Simulation summary

formula  space group  case  theory  typical spacing from one hafnium atom to the closest other hafnium atom [Å]  typical shortest Hf–N distance for each Hf atom [Å]  typical spacing from one nitrogen atom to the closest other nitrogen atom [Å]
HfN  Fm-3m  randomly placed Hf vacancies, 12.0 per 100 lattice sites, or 24% of the Hf sites  GGA-PBEsol  3.08  2.06  2.94